Computed values

## rhombohedral LaCsTe2 (space group R3m, No. 160)
TASK results
directionally averaged hole effective mass (harmonic mean): 0.738 m_e